{"formula": "cubic boron nitride", "case": "vacancy–Be complex (Vac_N–Be_B), charge -1, spin 1/2, about Cs symmetry, nucleus: B with 4 N at 1.54 to 1.57 Å, 2.48 Å from the atom with the most spin, mean of 2 alike", "xc": "HSE06", "e²qQ/h for ¹¹B [MHz]": -0.26, "electric field gradient asymmetry parameter": 0.27, "site spin magnetisation (Voronoi-cell integration) [electrons]": 0.018, "local s-channel spin population (PAW-sphere projection) [electrons]": 0.004, "PAW-sphere p spin population of the atom [electrons]": 0.010}